- Ba5P4 (Cmce), (001) surface, 4.2 Å film: HSE theoretical band gap E_g 0.6 eV
- TaRu3 (R-3m): PET-OMAD-S (machine-learned potential) mean atomic volume 14 Å^3/atom